DFT results

DFT-r2SCAN run on VNi₁₄Si (#123) finished: Bader volume averaged over V sites = 8.9 Å³, Bader volume averaged over Ni sites = 10.7 Å³, Bader volume averaged over Si sites = 10.8 Å³
DFT-r2SCAN run on Ba₆Ag₃N (#14) finished: Bader volume averaged over Ba sites = 35.9 Å³, Bader volume averaged over Ag sites = 49.8 Å³, Bader volume averaged over N sites = 21.1 Å³
DFT-r2SCAN run on SrGe₂ (#166) finished: Bader volume averaged over Sr sites = 20.8 Å³, Bader volume averaged over Ge sites = 29.4 Å³
DFT-r2SCAN run on YCuGa (#62) finished: Bader volume averaged over Y sites = 15.8 Å³, Bader volume averaged over Cu sites = 19.1 Å³, Bader volume averaged over Ga sites = 21.5 Å³
DFT-r2SCAN run on Sr₂Ag₃Sn₂ (#12) finished: Bader volume averaged over Sr sites = 20.6 Å³, Bader volume averaged over Ag sites = 25.4 Å³, Bader volume averaged over Sn sites = 33.2 Å³
r²SCAN+rVV10 run on C9H11ClN6O2 (P21) finished: Bader volume averaged over C sites = 7.5 Å³, Bader volume averaged over H sites = 6.0 Å³, Bader volume averaged over O sites = 17.9 Å³, Bader volume averaged over N sites = 12.4 Å³, Bader volume averaged over Cl sites = 32.4 Å³
r²SCAN+U run on Cu₈O₇ (#119) finished: Bader volume averaged over Cu sites = 11.5 Å³, Bader volume averaged over O sites = 11.0 Å³
DFT-r2SCAN run on In₆Bi (#148) finished: Bader volume averaged over In sites = 27.0 Å³, Bader volume averaged over Bi sites = 33.0 Å³
r²SCAN+U run on K₃NiBrF₆ (#127) finished: Bader volume averaged over K sites = 20.6 Å³, Bader volume averaged over Ni sites = 6.1 Å³, Bader volume averaged over Br sites = 39.0 Å³, Bader volume averaged over F sites = 16.0 Å³
r²SCAN+U run on Mn₂FeTi₃(PO₄)₆ (#146) finished: Bader volume averaged over Mn sites = 11.5 Å³, Bader volume averaged over Fe sites = 9.2 Å³, Bader volume averaged over Ti sites = 6.8 Å³, Bader volume averaged over P sites = 2.8 Å³, Bader volume averaged over O sites = 15.5 Å³
DFT-r2SCAN run on Cu₃TiTe₂Se₂ (#35) finished: Bader volume averaged over Cu sites = 15.7 Å³, Bader volume averaged over Ti sites = 10.6 Å³, Bader volume averaged over Te sites = 36.7 Å³, Bader volume averaged over Se sites = 30.6 Å³
DFT-r2SCAN run on Ca₂LaGe₄ (#71) finished: Bader volume averaged over Ca sites = 14.9 Å³, Bader volume averaged over La sites = 24.3 Å³, Bader volume averaged over Ge sites = 28.8 Å³
r²SCAN+rVV10 run on LiUCl6 (C2) finished: Bader volume averaged over Li sites = 3.7 Å³, Bader volume averaged over U sites = 17.2 Å³, Bader volume averaged over Cl sites = 31.2 Å³
DFT-r2SCAN run on La₂Ni₄InSn₃ (#115) finished: Bader volume averaged over La sites = 22.4 Å³, Bader volume averaged over Ni sites = 16.9 Å³, Bader volume averaged over In sites = 21.1 Å³, Bader volume averaged over Sn sites = 23.2 Å³
DFT-r2SCAN run on Ba₂BiIr₃O₁₂ (#12) finished: Bader volume averaged over Ba sites = 26.1 Å³, Bader volume averaged over Bi sites = 15.2 Å³, Bader volume averaged over Ir sites = 11.0 Å³, Bader volume averaged over O sites = 12.7 Å³
r²SCAN+rVV10 run on Sr₃In₂O₅Br₂ (#139) finished: Bader volume averaged over Sr sites = 17.8 Å³, Bader volume averaged over In sites = 11.6 Å³, Bader volume averaged over O sites = 14.8 Å³, Bader volume averaged over Br sites = 33.6 Å³
r²SCAN+rVV10 run on C₅H₁₀ClN₃ (#14) finished: Bader volume averaged over C sites = 9.0 Å³, Bader volume averaged over H sites = 4.9 Å³, Bader volume averaged over N sites = 14.6 Å³, Bader volume averaged over Cl sites = 35.1 Å³
DFT-r2SCAN run on LaGa₅ (#139) finished: Bader volume averaged over La sites = 23.3 Å³, Bader volume averaged over Ga sites = 19.8 Å³
r²SCAN+U run on Fe₇Ti₅O₁₈ (#1) finished: Bader volume averaged over Fe sites = 8.9 Å³, Bader volume averaged over Ti sites = 6.9 Å³, Bader volume averaged over O sites = 12.1 Å³
DFT-r2SCAN run on Y₄Mg₃Fe₂ (#10) finished: Bader volume averaged over Y sites = 21.3 Å³, Bader volume averaged over Mg sites = 25.2 Å³, Bader volume averaged over Fe sites = 31.1 Å³
DFT-r2SCAN run on Ca₃MgAl (#221) finished: Bader volume averaged over Ca sites = 18.6 Å³, Bader volume averaged over Mg sites = 45.3 Å³, Bader volume averaged over Al sites = 55.5 Å³
r²SCAN+rVV10 run on CsYSn₂Cl₈ (#2) finished: Bader volume averaged over Cs sites = 37.9 Å³, Bader volume averaged over Y sites = 14.1 Å³, Bader volume averaged over Sn sites = 26.7 Å³, Bader volume averaged over Cl sites = 32.2 Å³
DFT-r2SCAN run on Fr₃RbTe₂O₈ (#164) finished: Bader volume averaged over Fr sites = 41.3 Å³, Bader volume averaged over Rb sites = 25.2 Å³, Bader volume averaged over Te sites = 13.2 Å³, Bader volume averaged over O sites = 20.2 Å³
DFT-r2SCAN run on W3CrB3 (Cmcm) finished: Bader volume averaged over W sites = 13.1 Å³, Bader volume averaged over Cr sites = 9.1 Å³, Bader volume averaged over B sites = 8.3 Å³
DFT-r2SCAN run on ZrRh₃In₂ (#65) finished: Bader volume averaged over Zr sites = 12.6 Å³, Bader volume averaged over Rh sites = 19.0 Å³, Bader volume averaged over In sites = 15.7 Å³
DFT-r2SCAN run on Sr₂RhAg (#38) finished: Bader volume averaged over Sr sites = 21.7 Å³, Bader volume averaged over Rh sites = 36.2 Å³, Bader volume averaged over Ag sites = 33.0 Å³
r²SCAN+rVV10 run on C₆H₇Cl₂N (#14) finished: Bader volume averaged over C sites = 10.1 Å³, Bader volume averaged over H sites = 5.3 Å³, Bader volume averaged over N sites = 13.3 Å³, Bader volume averaged over Cl sites = 32.7 Å³
DFT-r2SCAN run on Y2InSi (P21/m) finished: Bader volume averaged over Y sites = 17.9 Å³, Bader volume averaged over In sites = 33.4 Å³, Bader volume averaged over Si sites = 31.1 Å³
DFT-r2SCAN run on FeNi3P2 (Ibam) finished: Bader volume averaged over Fe sites = 9.1 Å³, Bader volume averaged over Ni sites = 10.4 Å³, Bader volume averaged over P sites = 13.3 Å³
r²SCAN+rVV10 run on Ag₂PtBr₄ (#64) finished: Bader volume averaged over Ag sites = 20.3 Å³, Bader volume averaged over Pt sites = 21.6 Å³, Bader volume averaged over Br sites = 29.8 Å³
DFT-r2SCAN run on RbTiIO₆ (#149) finished: Bader volume averaged over Rb sites = 27.1 Å³, Bader volume averaged over Ti sites = 7.0 Å³, Bader volume averaged over I sites = 8.6 Å³, Bader volume averaged over O sites = 16.0 Å³
DFT-r2SCAN run on MgZn₂Al₆ (#12) finished: Bader volume averaged over Mg sites = 5.9 Å³, Bader volume averaged over Zn sites = 19.0 Å³, Bader volume averaged over Al sites = 17.1 Å³